DFT results

## alpha-tin monoxide (P4/nmm, no. 129), Ga replacing Sn
DD-RSH-CAM results
remark: an unsure finite-size correction; may be too deep; a charge may not be stable; the host's gap may be too wide; a less sure level; this method missed its lab check
transition level above valence band (+1/0): 0.09 eV

## amorphous InGaO_x (In/Ga = 2/1), Ga atom (bonded to 4 O; 3.47 Å from the defect) at interstitial H (charge +1; as a hydroxyl; nearest metals In at 2.5 Å, In at 2.6 Å, Ga at 2.6 Å, In at 3.0 Å and In at 3.3 Å)
r2SCAN results
remark: such values missed their lab check; a learned potential made the glass
quadrupole coupling C_Q of ⁷¹Ga: 29.4 MHz
field-gradient asymmetry η: 0.31

## amorphous In-Ga-Zn-O (In:Ga:Zn = 4:1:1), O atom (neighbours Zn at 1.97 Å (which has 5 O), Ga at 1.97 Å (4 O), In at 2.19 Å (3 O), In at 2.22 Å (6 O); 3.6 Å from the defect) at an O vacancy (charge 0; the missing O was bonded to 3 In; nearest metals In at 1.5 Å, In at 2.3 Å, In at 2.8 Å, In at 3.8 Å and In at 3.9 Å)
HSE06 on r2SCAN geometries results
remark: such values missed their lab check; a learned potential made the glass; includes a lasting rearrangement of the glass
quadrupole coupling C_Q of ¹⁷O: 2.08 MHz
field-gradient asymmetry η: 0.77

## SiF3-OSi(OH)3 cluster model of SiO2 at the first transition state of silicon–oxygen bond scission by HF2⁻ in water, 4 further explicit waters, etchant at 1 mol/L, associative path; at this point: Si-F forms and H transfer
ωB97M-V/SMD//B3LYP-D4 results
Si-O Wiberg bond order (bond to the leaving group): 0.77
intrinsic atomic orbital charge on the central Si: 2.09 e
intrinsic atomic orbital charge on the leaving O: -1.02 e
Si-F Wiberg bond order (forming bond): 0.19

## reaction 7 Al(CH3CH(CH2)CH3)3(g) + 2 Ni(acac)2(g) → Ni2Al3(s) + 4 Al(CH3CH(CH2)CH3)2(acac)(g) + 13 CH3C(CH2)CH3(g) + 13/2 H2(g), acac: acetylacetonate
RPBE//rev-vdW-DF2 results
remark: this method missed its lab check, putting depositions too far uphill
electronic reaction energy: -4.78 eV
reaction free energy with each gas at 1 bar (200 °C): -16.46 eV
reaction free energy with each gas at 1 bar (300 °C): -18.52 eV
reaction free energy with each gas at 1 bar (400 °C): -20.59 eV

## amorphous In-Ga-Zn-O (In:Ga:Zn = 10:1:1), O atom (bonded to 4 In; 2.92 Å from the defect) at an O vacancy with one H 3.3 Å away (charge -1; as H on metal; the missing O was bonded to 2 Ga and 1 Zn; the metals nearest to the vacant site are Ga at 1.6 Å, In at 2.0 Å, Ga at 2.2 Å, Zn at 3.3 Å and In at 3.7 Å)
HSE06 on r2SCAN geometries results
remark: such values missed their lab check; a learned potential made the glass; it may ionize in a larger cell; metals trap two of the electrons, and in HSE06 such forms are almost never as stable as charge +1; includes a lasting rearrangement of the glass; the sign means little, as η is near 1
quadrupole coupling C_Q of ¹⁷O: -2.05 MHz

## non-crystalline La2Si2O7, reaction Si-O + H2 → Si-H + H-O of one molecule with one Si-O bond, at one 1.61 Å bond picked as typical, with the attacked Si bonded to 4 O, and the leaving O to 1 Si and 2 La at angles of 95° and 139° to the bond
r2SCAN+rVV10 results
remark: this method missed its lab check on reaction energies; a learned potential made the glass; other bonds change too; the search is unsure in glasses with a metal; the attacked bond doesn't fully break
reaction energy (from the free gas and the empty glass, negative if favourable): 1.49 eV

## gas-phase ligand exchange between TiF4 and In(CH3)3 to form Ti(CH3)F3 and In(CH3)2F
PW6B95-D3(BJ)//ωB97X-D3(BJ) results
remark: not checked against measurements
reaction enthalpy at 298 K: 62.8 kJ/mol

## rhombohedral YOF (R-3m), Sr on Y's site
DD-RSH-CAM results
remark: the host's gap may be too wide; this method missed its lab check
transition level above valence band (+2/+1): 1.96 eV
transition level below conduction band (+2/+1): 6.56 eV
transition level above valence band (+1/-1): 2.58 eV
transition level below conduction band (+1/-1): 5.95 eV

## gas-phase dissociative electron attachment e⁻ + MnCp(CO)2(CNMe) → MnCp(CO)(CNMe)⁻ + CO, CNMe: methyl isocyanide
ωB97M-V//ωB97X-D3(BJ) results
remark: not checked against measurements; the double hybrid and the other functionals disagree; spin-contaminated
thermochemical threshold energy at 0 K: 0.86 eV

## beta-silicon nitride, Hf replacing Si next to interstitial O, net spin 0 μB at charge 0 and 1 μB at charge -1
DD-r2SCAN results
remark: one charge is never the lowest (negative U)
mass-weighted displacement ΔQ between the charge states (0/-1): 4.63 amu^½ Å
largest displacement of an atom between the charge states (0/-1): 0.73 Å

## δ-ZnCl2(100) surface, ligand transfer Cl* + Hacac → acac* + HCl, which hands acac to a top Zn atom (originally bonded to 4 Cl), 1.82 nm² cell
r2SCAN+rVV10 results
Bader charge of the reacting Zn atom at the transition state: 1.26 e
Bader charge of the reacting Cl atom at the transition state: -0.48 e
Bader charge of the reacting H atom at the transition state: 0.47 e

## non-crystalline GeS2, reaction Ge-S + HBr → Ge-Br + H-S of one molecule with one Ge-S bond, at one 2.22 Å bond picked as typical, with the attacked Ge bonded to 4 S, and the leaving S to 2 Ge at an angle of 106° to the bond
PBE0-D3(BJ) on r2SCAN+rVV10 geometries results
remark: a learned potential made the glass
computed gap of the cell at Γ (before the molecule comes): 3.00 eV
computed gap of the cell at Γ (with the molecule beside it, before it reacts): 3.04 eV
computed gap of the cell at Γ (in the product): 3.06 eV

## clean RuO2(110) surface, ordered monolayer of the carboxylic acid C7H6O2 (R-COOH → RCOO* + H*, R = phenyl, H* on a surface anion), 2.55 molecules per nm², 1 per cell
optB88-vdW on rev-vdW-DF2 geometries results
remark: not checked against measurements; r2SCAN+rVV10's magnetism here may be an artefact; noisy by about 0.05 eV
work function of the uncoated surface: 5.75 eV

## Ti-substituted HfO2 (monoclinic, P21/c) with a Ti cation fraction of 12.5%, clamped to the polar phase's (111) plane at +2% biaxial strain, in its own lowest orientation, one quasi-random Hf28Ti4O64 cell
HSE06 on r2SCAN+rVV10 geometries results
remark: not checked against measurements
energy relative to the polar Pca21 film: 3.1 meV per formula unit

## hafnium (P63/mmc, no. 194), C diffusing interstitially, in the slowest direction, nearly isotropic
RPBE + harmonic transition-state theory on rescaled r2SCAN geometries and vibrations results
remark: the same calculation in r2SCAN missed its lab check on diffusivities
log10 of the diffusivity in m²/s (100 °C): -42.6
log10 of the diffusivity in m²/s (400 °C): -26.2
log10 of the diffusivity in m²/s (800 °C): -18.6
activation energy of diffusion (Arrhenius slope at 400 °C): 2.73 eV
log10 of the diffusion prefactor D0 in m²/s (400 °C): -5.8